Computed values

r²SCAN+rVV10 predicts that Np2Rb3Se6U (C2/m) has an electron mass (at 3° from a) of 0.28 m_e, an electron mass (along b) of 0.42 m_e and an electron mass (at 3° from the normal to the ab plane) of 0.75 m_e. r2SCAN meta-GGA predicts that the 99Ru Mössbauer effect in Al6NiRu5 (Immm) has a mean isomer shift against Ru metal of -0.40 mm/s.